half-Heusler HfIrAs | r²SCAN (remark: without LO-TO splitting) | highest Γ-point phonon frequency 180 1/cm
KNaPb2Br6 (R3), under uniaxial strain of +1.6% in the [1-100] direction | GGA-PBEsol | static εr 16.1
Cu2SiS3 (Cmc2_1) | SevenNet-l3i5 (machine-learned potential) (remark: without LO-TO splitting) | highest Γ-point phonon frequency 523 1/cm
ZrTiSi (P-62m) | PET-OMat-S (machine-learned potential) (remark: without LO-TO splitting) | highest Γ-point phonon frequency 421 1/cm
Ti6Mn3TlIn2 (Cmmm) | r²SCAN (remark: without LO-TO splitting) | highest Γ-point phonon frequency 304 1/cm
BaNiO3 (P6_3mc) | GGA-PBEsol (remark: without LO-TO splitting) | highest Γ-point phonon frequency 641 1/cm
RbY2InS4 (P-6m2), +2% (11-20) biaxial strain, out-of-plane dimension fixed | GGA-PBEsol (remark: without LO-TO splitting) | highest Γ-point phonon frequency 297 1/cm
Na2InGaSe4 (I-4), at 1 GPa | HSE | calculated Eg^dir 2.630 eV
Zr2Fe2Al (Immm) | DFT-LDA | near-Fermi-level density of states (DOS, window half-width ≈ 0.2 eV) 0.758 states/eV per atom
Cs2LiAgThO4 (Cm), cell parameters taken from Rb2LiAgThO4 | HSE | calculated Eg^dir 4.177 eV
Ga4In2N2Sb3As (P1) | HSE | ΔHf -0.11 eV per atom
MgBeCd4Se2Te4 (C2), +2% strain along [010], no Poisson relaxation | PBE0 | calculated electronic band gap 2.29 eV